Simulation summary

With r2SCAN, we obtain for an O atom (bonded to 2 In and 1 Ga; 2.48 Å from the defect) at interstitial H (charge -1; as H on metal; nearest metals In at 1.7 Å, Ga at 1.9 Å, Ga at 2.9 Å, In at 3.4 Å and In at 3.5 Å) in amorphous InGaZnO4 (remark: such values missed their lab check; a learned potential made the glass; usually not the lowest form at this charge) a ¹⁷O C_Q of 5.62 MHz and a quadrupolar asymmetry of 0.35. Calculations on an O atom (neighbours Ga at 1.89 Å (which has 4 O), Ga at 1.91 Å (5 O), Ga at 2.03 Å (4 O); 2.38 Å from the defect) at interstitial H (charge -1; as H on metal; nearest metals Zn at 1.6 Å, Ga at 1.8 Å, Ga at 2.7 Å, Ga at 3.4 Å and Ga at 3.4 Å) in amorphous In-Ga-Zn oxide (In:Ga:Zn = 1:4:1) with r2SCAN (remark: such values missed their lab check; a learned potential made the glass; usually not the lowest form at this charge) yield a ¹⁷O C_Q of 5.81 MHz and a quadrupolar asymmetry of 0.44. With LAK on r2SCAN geometries, we obtain for an O atom (bonded to 2 Ga and 1 Zn; 3.87 Å from the defect) at interstitial H (charge +1; as a hydroxyl; nearest metals Zn at 2.2 Å, Zn at 2.4 Å, Ga at 2.4 Å, Zn at 2.5 Å and Zn at 2.5 Å) in a-In–Ga–Zn–O with cation ratio In:Ga:Zn = 1:3:2 (remark: such values missed their lab check; a learned potential made the glass) a ¹⁷O C_Q of 3.70 MHz. Calculations on an O atom (bonded to 2 Ga and 1 Zn; 2.92 Å from the defect) at an O vacancy (charge 0; the missing O was bonded to 2 In and 1 Ga; nearest metals Ga at 1.6 Å, In at 1.8 Å, In at 1.9 Å, In at 3.1 Å and Ga at 3.3 Å) in a-In–Ga–Zn–O with cation ratio In:Ga:Zn = 4:2:3 with LAK on r2SCAN geometries (remark: such values missed their lab check; a learned potential made the glass) yield a ¹⁷O C_Q of 4.29 MHz. Calculations on an O atom (bonded to 1 Ga and 2 Zn; to 1 Ga and 3 Zn without the defect; 3.53 Å from the defect) at interstitial H (charge -1; as a hydroxyl; nearest metals Ga at 2.3 Å, Ga at 2.4 Å, Zn at 2.6 Å, Zn at 2.6 Å and Zn at 2.6 Å) in a-In–Ga–Zn–O with cation ratio In:Ga:Zn = 2:1:1 with HSE06 on r2SCAN geometries (remark: such values missed their lab check; a learned potential made the glass; it may ionize in a larger cell; metals trap two of the electrons, and in HSE06 such forms are almost never as stable as charge +1) yield a ¹⁷O C_Q of 4.72 MHz.